Simulation summary

* wurtzite ZnO in P63mc: PBEsol elastic constant C13 110.0 GPa, elastic constant C33 213.3 GPa, elastic constant C44 36.26 GPa, Poisson's ratio (Hill average) 0.372, longitudinal speed of sound in a polycrystal 5.925 km/s, transverse speed of sound in a polycrystal 2.673 km/s [experiment: C13 = 101.3 GPa (hexagonal, single crystal, 293 K, ultrasonic), C33 = 209.5 GPa (wurtzite, 298 K), C44 = 42.47 GPa, Poisson's ratio = 0.356 (wurtzite, Voigt average from measured single-crystal stiffnesses), longitudinal speed of sound = 6.33 km/s, transverse speed of sound = 2868 m/s (ceramic, conventionally sintered, extrapolated to zero porosity, ultrasonic velocity)]
* trigonal VTaC2 in P-3m1, no. 164: r2SCAN elastic constant C13 188.8 GPa, elastic constant C33 675.4 GPa, elastic constant C44 162.7 GPa, Drude plasma energy (mean over directions) 4.377 eV, Drude plasma energy (in the basal plane) 3.917 eV, Drude plasma energy (along c) 5.176 eV
* rhombohedral Al2PAs in R3m, no. 160: PBEsol elastic constant C13 42.18 GPa, elastic constant C33 153.3 GPa, elastic constant C44 37.41 GPa, Poisson's ratio (Hill average) 0.273, Vickers hardness (empirical estimate) 6.415 GPa, longitudinal speed of sound in a polycrystal 6.659 km/s
* trigonal WSiC2 in P3m1, no. 156: PBEsol elastic constant C13 131.1 GPa, elastic constant C33 495.7 GPa, elastic constant C44 72.27 GPa, Drude plasma energy (mean over directions) 3.832 eV, Drude plasma energy (in the basal plane) 3.766 eV, Drude plasma energy (along c) 3.959 eV
* 1T-PdTe2, at 0.5 GPa: PBEsol elastic constant C13 51.54 GPa, elastic constant C33 87.14 GPa, elastic constant C44 35.59 GPa, Poisson's ratio (Hill average) 0.307, longitudinal speed of sound in a polycrystal 3.701 km/s, transverse speed of sound in a polycrystal 1.951 km/s
* tetragonal Li2CN2 in I4/mmm, no. 139, -1.5% biaxial strain in the (001) plane: PBEsol elastic constant C13 46.62 GPa, elastic constant C33 155.3 GPa, elastic constant C44 6.07 GPa, energy relative to the unstrained cell 1.278 meV/atom, mean in-plane stress, positive in tension -1.068 GPa, Poisson's ratio (Hill average) 0.373
* rhombohedral SrSi2 in R-3m, no. 166: r2SCAN elastic constant C13 21.58 GPa, elastic constant C33 140.5 GPa, elastic constant C44 42.91 GPa, Drude plasma energy (mean over directions) 1.873 eV, Drude plasma energy (along c) 2.324 eV, resistivity times mean free path, ρλ (mean over directions) 62.28 10⁻¹⁶ Ω m²
* trigonal NbTaSi in P3m1, no. 156: r2SCAN elastic constant C13 140.8 GPa, elastic constant C33 279.4 GPa, elastic constant C44 77.53 GPa, Drude plasma energy (mean over directions) 4.704 eV, Drude plasma energy (in the basal plane) 4.996 eV, Drude plasma energy (along c) 4.058 eV